First-principles data

[GGA-PBE] Be₄CuAl (Cm, #8), Cu_Be× center (12-fold site), (110)-oriented, in-plane biaxial strain of -4.5%, supercell size 36 atoms: mean density of states in a window of roughly ±0.4 eV centred on EF = 0.164 states/eV per atom
[HSE06@PBE] MgCdZn₂S₄(11-20) surface (P3m1, #156), 7.8 Å thick film: electron affinity = 3.36 eV
[GGA-PBEsol] Ga₂Al₄AsP₂Sb₃ (Pm, #6): volume = 24.8 Å^3/atom
[r²SCAN+D3(BJ)] BiTeI (P3m1, #156), two-dimensional structure, 3L: hole effective mass (harmonic mean over directions) = 0.946 m₀